Simulation summary

Crystal & Space group & Case & Functional & Computed band gap E$_{g}$ [eV] \\
\hline
LaIn2HgSi & I4mm & - & r²SCAN & 0.00 \\
Rh$_{2}$Ni$_{3}$La & Cmmm & - & SG4 & 0.00 \\
AuYOS & Cmme & - & GW (G0W0@HSE06) & 1.02 \\
ZnAuTi & P6$_{3}$/mmc & - & r²SCAN & 0.00 \\
AlGa$_{2}$P$_{2}$Sb & I-4m2 & at 3 GPa & HSEsol & 1.27 \\
SrSnTeO6 & P312 & - & HSE06 & 4.69 \\
NiRu$_{2}$Y$_{3}$ & P4/mmm & -1% biaxial strain in the (110) plane & optB88-vdW & 0.00 \\
MgAgKSeS & P-1 & - & PBEsol & 2.15 \\
Rh$_{2}$TiHfBa$_{2}$Sb$_{4}$ & C222 & - & HISS+SOC & 0.00 \\
GaAl$_{3}$C$_{2}$O$_{2}$ & Fmm2 & - & HISS & 2.53 \\
ZnCd$_{6}$S$_{7}$ & R3m & - & r2SCAN-L & 1.37 \\
LaAlPAs & Cm & - & GW (G0W0@r2SCAN) & 0.52 \\